Calculated properties

Within r2SCAN, orthorhombic Ta3V2TiGe3 (Amm2, no. 38) is found to have a DOS within ~0.2 eV of E_F of 0.490 states/eV per atom, a spin polarization around the Fermi energy of 44.08 % and a largest local spin magnetic moment μ_spin of 1.340 μB.
Within HSE12, tetragonal Cu4Si (I4/m, no. 87) (uniaxial [110] strain of +1%) is found to have a DOS within ~0.2 eV of E_F of 0.163 states/eV per atom.
rhombohedral RhCu2F6 (R-3, no. 148) was studied in PBEsol, where its DOS within ~0.2 eV of E_F equals 0.826 states/eV per atom, its spin polarization around the Fermi energy equals -99.98 % and its largest local spin magnetic moment μ_spin equals 0.398 μB.
orthorhombic CuNiRu (Imm2, no. 44) (under an applied pressure of 7.5 GPa) was studied in r2SCAN, where its DOS within ~0.2 eV of E_F equals 1.328 states/eV per atom and its average band velocity magnitude at E_F equals 2.196 10⁵ m/s.